DFT results

GaN, defect pair of a scandium-for-gallium substitution and the nitrogen vacancy (ScGa–VN), spin magnetic moments of 0 and 1 μB in charge states +3 and +2, respectively, metastable in charge state +2 | HISS (remark: the pair isn't bound at some charges; one vibration describes it poorly; such barriers missed their lab check, and real ones can be far lower) | Marcus capture barrier (electron capture at charge +3): 0.94 eV | classical capture barrier from the configuration-coordinate curves (hole capture at charge +2): 0.02 eV | Marcus capture barrier (hole capture at charge +2): 0.01 eV
baddeleyite-type HfO2, oxygen vacancy (VO), at the O site with 3 Hf neighbors (average distance 2.08 Å), spin moment 0 μB in the +2 charge state and 1 μB in the +1 charge state | DD-r²SCAN (remark: such barriers missed their lab check, and real ones can be far lower) | Marcus capture barrier (electron capture at charge +2): 0.29 eV
Si, substitutional chlorine atom (ClSi), spin-polarized, total moment 1 μB at charge state +2 and 0 μB at charge state +1 | HISS (remark: the spin is unsure; may be a broken-symmetry spin state; other motions may carry the capture; the carrier moves to other atoms on the way, and a lower barrier may exist; such barriers missed their lab check, and real ones can be far lower) | Marcus capture barrier (electron capture at charge +2): 1.50 eV